Simulation summary

With HSE06@PBE, we obtain for a 2D form of W<sub>2</sub>MoS<sub>6</sub> (Cm) (1 layer) a calculated band-gap energy of 2.21 eV.
Calculations on MgLa2PtO6 (P21/c) with MACE-MPA-0 (machine-learned potential) yield a mean atomic volume of 12.9 Å^3/atom.
Calculations on ordered Mg<sub>0.25</sub>Zn<sub>0.75</sub>S<sub>0.25</sub>Se<sub>0.75</sub> (Cm) with HSE06 yield a calculated band-gap energy of 2.74 eV.
Calculations on V<sub>In</sub><sup>×</sup> in BaYIn<sub>2</sub> (P4/mmm) (32-atom cell) with PBEsol yield a mean density of states in a window of roughly ±0.4 eV centred on E<sub>F</sub> of 0.706 states/eV per atom.
With HSE06, we obtain for the CsCl-type RhZn(110) surface (10.5 Å film) (remark: doubtful: it includes the strain energy of another functional's geometry) a specific surface energy of 1.80 J m-2.
Calculations on TiWSi<sub>4</sub> (C2/m) with r2SCAN yield a lattice parameter along the a axis of 13.87 angstrom, a cell parameter along the b axis of 3.489 angstrom, a c-axis lattice parameter of 7.060 angstrom, a mass density of 6.689 g cm⁻³, a ⟨d<sub>NN</sub>⟩ of 2.477 angstrom and a ∠(a, c) of the conventional cell of 90.25 deg.
With r2SCAN+D3(BJ), we obtain for the Ag<sub>4</sub>SiSe<sub>4</sub>(010) surface (Cm) (17.6 Å film) (remark: doubtful: it includes the strain energy of another functional's geometry) a specific surface energy of 0.41 J m-2.
With r2SCAN, we obtain for the RbKSc<sub>2</sub>As<sub>2</sub>O(100) surface (I4mm) (8.7 Å film) a ⟨d<sub>NN</sub>⟩ of 2.605 angstrom, a film thickness (nucleus to nucleus) of 7.633 angstrom and a shortest interatomic distance d<sub>min</sub> of 2.118 angstrom.
With HSE06, we obtain for the (010) surface of MgHgZnTe3 (Cm) (8.9 Å film) a calculated minimum direct band gap of 2.321 eV.
Calculations on CsAuZnTe2 (Cmme) with r2SCAN yield a formation energy of -0.71 eV per atom.
Calculations on NbNi (P4/nmm) with PET-OMat-S (machine-learned potential) yield a mean atomic volume of 14.7 Å^3/atom.
With r2SCAN+SOC, we obtain for V<sub>3</sub>Mo<sub>5</sub> (Im-3m) a mean density of states in a window of roughly ±0.4 eV centred on E<sub>F</sub> of 0.634 states/eV per atom.
Calculations on Al<sub>Ga</sub> in Ti<sub>3</sub>Ga (Pm-3n) (1 in 8) with r2SCAN yield a mean density of states in a window of roughly ±0.4 eV centred on E<sub>F</sub> of 1.263 states/eV per atom.
With r2SCAN, we obtain for the CoPdNi<sub>2</sub>(11-20) surface (P3m1) (3.9 Å film) a specific surface energy of 2.00 J m-2.
With r2SCAN, we obtain for Si<sub>In</sub> in rocksalt InAs (25% Si) a mean density of states in a window of roughly ±0.4 eV centred on E<sub>F</sub> of 0.389 states/eV per atom.
With r2SCAN+D3(BJ)-ATM, we obtain for the ScIn<sub>3</sub>S<sub>6</sub>(010) surface (P2<sub>1</sub>/m) (5.7 Å film) an electron affinity χ of 5.03 eV.
With r2SCAN, we obtain for the (11-20) face of Ti2PtAgAl2 (P-6m2, hexagonal) (6.6 Å thin film) a ⟨d<sub>NN</sub>⟩ of 2.606 angstrom, a film thickness (nucleus to nucleus) of 4.761 angstrom and a shortest interatomic distance d<sub>min</sub> of 2.428 angstrom.
Calculations on Si<sub>Ga</sub> (8-fold site) in Au<sub>8</sub>Ga<sub>3</sub>Sn<sub>2</sub> (C2/m) (1 in 6) with HSE06 yield a mean density of states in a window of roughly ±0.4 eV centred on E<sub>F</sub> of 0.258 states/eV per atom.
Calculations on the SrMg<sub>2</sub>Pt(11-20) surface (R3m) (13.8 Å film) with HISS yield a calculated band-gap energy of 0.00 eV.
With HSE06, we obtain for Sn<sub>i</sub><sup>×</sup> in Rb<sub>4</sub>Zn<sub>2</sub>PbSn (Amm2) (32-atom cell) a calculated largest gap near E<sub>F</sub> of 0.623 eV and a calculated E<sub>gap</sub> (HOMO-LUMO) of 0.623 eV.
Calculations on the Ca<sub>3</sub>N<sub>2</sub>(10-11) surface (P-3m1) (8.9 Å film) with PBEsol yield an ionization potential (IP) of 2.47 eV.
Calculations on Ta<sub>4</sub>GaGeC<sub>2</sub> (Amm2) with r2SCAN yield a mean atomic volume of 14.2 Å^3/atom.
With BEEF-vdW, we obtain for Ni<sub>Sb</sub> in rhombohedral Sb<sub>2</sub>Te<sub>3</sub> (1 in 14) (remark: doubtful: the moment doesn't fit the electron count, so bands are partly filled on this k-mesh) a total magnetic moment per cell of 1.312 μ_B and a largest local spin magnetic moment μ<sub>spin</sub> of 0.820 μ_B.
Calculations on Sb<sub>S</sub> (site 2 of 3) in Pb<sub>6</sub>S<sub>5</sub>Te (P-3m1) (1 in 15) with PBEsol yield a calculated E<sub>gap</sub> (HOMO-LUMO) of 0.000 eV.
Calculations on KYTe4 (P4/nbm) with PET-OMat-S (machine-learned potential) yield a formation energy of -0.95 eV per atom.
Calculations on the ordered Mg<sub>0.5</sub>Hg<sub>0.5</sub>S(010) surface (Pmc2<sub>1</sub>) (7.0 Å film) with HSEsol yield an ionization potential (IP) of 6.87 eV.
With HSE06, we obtain for Sr<sub>2</sub>Pd<sub>2</sub>Ga (Fdd2) (remark: doubtful: it includes the strain energy of another functional's geometry) a formation energy of -0.77 eV per atom.
Calculations on the PbTe<sub>3</sub>(100) surface (P4/nmm) (13.4 Å film) with PBEsol yield a mean density of states in a window of roughly ±0.2 eV centred on E<sub>F</sub> of 0.203 states/eV per atom.
With HSE06, we obtain for V<sub>Sn</sub><sup>×</sup> (site 2 of 2) in Ni<sub>3</sub>Ag<sub>3</sub>Sn<sub>2</sub> (Pmm2) (32-atom cell, from the pure elements) (remark: doubtful: it includes the strain energy of another functional's geometry) an E<sub>form</sub> of 1.86 eV.
Calculations on Be substituting for Cu in Cu2HgSnTe4 (I-42m) (1 in 8) with r2SCAN+SOC (remark: doubtful: it includes the strain energy of another functional's geometry) yield a substitutional energy of 0.18 eV.
With r2SCAN, we obtain for V<sub>La</sub><sup>×</sup> (next to 3 As, 1 S and 2 Te) in ordered La<sub>2</sub>AsTe<sub>0.5</sub>S<sub>0.5</sub> (Imma) (32-atom cell) an average outward displacement of the defect's nearest neighbors of 0.023 angstrom and a largest displacement of a host atom of 0.166 angstrom.
With PBEsol, we obtain for the MgAg<sub>2</sub>TiSe<sub>4</sub>(100) surface (I-4) (11.8 Å film) an ionization potential (IP) of 5.94 eV.